Formula; Space group; Theory; E_f [eV/atom]
ZrTa2CoB6; Amm2, no. 38; r2SCAN; -0.7
La4O4Br3Cl; Amm2; HSE06; -3.2
IrVO4; Pnc2, no. 30; r2SCAN; -1.8
KNi2(PO4)2; R-3, no. 148; r2SCAN; -2.0
Os5ZnB4; P-6m2, no. 187; PBE; -0.1
KCuFeF6; Cc, no. 9; HSE06; -2.5
UNiC2; P4/nmm, no. 129; r2SCAN; -0.2
Ba2(BO3)(NO3); Pmm2, no. 25; r2SCAN; -2.1